Compound & System & Functional & Remark & AIM charge q(N) of that atom [e] \\
\hline
N occupying the oxygen site in a-InGaZnO4 & charge 0, with N bonded to Ga at 1.87 Å, Zn at 1.95 Å, In at 2.14 Å & r²SCAN & a learned potential made the glass & -1.17 \\